formula, symmetry, system, experiment, functional, remark, result
SnO2, P3121, -, "SnO2 (tetragonal, P42/mnm): band gap = 3.6 eV", HSE06@PBE, -, calculated minimum direct band gap 3.360 eV
(1 1 0)-oriented AlAu₂Mn surface, Fm-3m, 6.7 Å film, -, DFT (PBEsol), -, avg. NN distance r_NN 2.714 Å; slab thickness between the outermost nuclei 4.683 Å; minimum nearest-neighbour distance 2.704 Å
(11-20)-oriented AgAu surface, R-3m, 5.8 Å film, -, DFT (PBEsol), doubtful, density of states within about 0.2 eV of the Fermi energy 0.408 states/eV per atom
(1 0 0)-oriented MnP-type NiSi surface, Pnma, 10.3 Å film, -, WC, -, density of states within about 0.2 eV of the Fermi energy 0.383 states/eV per atom
TaHfC₂, R-3m, -, -, DFT (PBEsol), -, density of states within about 0.4 eV of the Fermi energy 0.264 states/eV per atom
(0 1 0)-oriented ordered Zr₀.₅Ti₀.₅Si₂ surface, Amm2, 7.2 Å film, -, DFT (LDA), doubtful: it includes the strain energy of another functional's geometry, specific surface energy 2.25 J/m^2
defect chalcopyrite Al₂ZnSe₄, -, "neutral missing zinc atom, 35-atom cell, from the pure elements", -, SevenNet-l3i5+D3(BJ) (machine-learned potential), -, energy of formation 2.58 eV
ordered Zn₀.₇₅Cd₀.₂₅S₀.₂₅Se₀.₂₅Te₀.₅, Pmm2, -, -, MACE-MPA-0 (machine-learned potential), -, volume per atom 27.3 Å³/atom
Bi₂MnSe₂Te₂, R3m, -, -, DFT (LDA), -, harmonic average of the effective mass of holes over crystal directions 0.118 m₀; maximum atom-resolved spin moment 4.606 Bohr magnetons
(1 0 0)-oriented R-Nb₂O₅ surface, -, 6.4 Å film, -, DFT (PBEsol), -, avg. NN distance r_NN 1.851 Å; slab thickness between the outermost nuclei 4.568 Å; minimum nearest-neighbour distance 1.791 Å
BiSbSTe2, -, "Sn substituting for Bi in a sheet, 1 in 4", -, DFT (PBE), "doubtful: the moment doesn't fit the electron count, so bands are partly filled on this k-mesh", net spin magnetic moment per cell 0.504 Bohr magnetons; maximum atom-resolved spin moment 0.082 Bohr magnetons
ordered YCI₀.₅Br₀.₅, Cm, "sheet, 2 layers", -, DFT (r2SCAN), -, density of states within about 0.2 eV of the Fermi energy 0.286 states/eV per atom
YS, -, "(001) film, about 11 Å thick, with Sc for the outermost Y", -, DFT (PBEsol), -, density of states within about 0.2 eV of the Fermi energy 0.668 states/eV per atom
Al₅InP₆, P3m1, -, -, DFT (r2SCAN), -, cell length a 3.909 Å; lattice constant c 19.32 Å
(10-11)-oriented Al₄Ag surface, R-3m, 10.0 Å film, -, DFT (PBEsol), doubtful, density of states within about 0.2 eV of the Fermi energy 0.311 states/eV per atom
ordered AlSe₀.₇₅S₀.₂₅, P3m1, -, -, PBE+D3(BJ), -, cell length a 3.690 Å; lattice constant c 16.11 Å
Zr3HfO8, Pmm2, "Y substituting for Zr (site 1 of 2), 1 in 6", -, DFT (PBEsol), doubtful, net spin magnetic moment per cell 0.427 Bohr magnetons; maximum atom-resolved spin moment 0.064 Bohr magnetons
Sc₂YN₃, C2/m, "oxygen atom occupying a nitrogen lattice site (site 2 of 2), 1 in 15", -, DFT (PBEsol), -, cell length a 5.654 Å; length of lattice vector b 9.749 Å; lattice constant c 3.242 Å; average bond length at the dopant site (6 nearest neighbors) 2.340 Å; relative change in mean atomic volume -0.458 %
Cu6In3Sc2GaO12, P-31m, -, -, DFT (PBEsol), -, formation energy from the elements -1.62 eV/atom
YSc2In2N5, I4mm, -, -, DFT (PBE), doubtful, static dielectric constant ε_0 94.7
brookite (TiO₂), -, "(0 1 0)-oriented surface, 9.2 Å film", TiO2 (phase not stated): ionisation energy = 7.3 eV, DFT (PBEsol), -, E_vac − E_VBM 7.92 eV
(11-20)-oriented Mg₃SSeTe surface, P3m1, 8.6 Å film, -, DFT (PBE), -, specific surface energy 0.34 J/m^2
wurtzite AlN, P63mc, "Sn substituting for Al, 1 in 18", -, DFT (PBEsol), -, cell length a 3.137 Å; lattice constant c 5.061 Å; average bond length at the dopant site (4 nearest neighbors) 2.153 Å; relative change in mean atomic volume 3.088 %
InSe, Pnnm, -, InSe (phase not stated): density = 5.55 g/cm³, DFT (PBE), -, cell length a 4.943 Å; length of lattice vector b 11.12 Å; lattice constant c 4.186 Å; crystal density 5.595 g cm⁻³; avg. NN distance r_NN 2.675 Å; average distance d_avg from Se to the 3 nearest atoms 2.704 Å